Simulation summary

1. Mg3Bi (Pm-3m, no. 221): LDA density of states within about 0.2 eV of the Fermi energy 0.362 states/eV per atom, elastic stiffness constant C11 63.84 GPa, elastic stiffness constant C12 39.73 GPa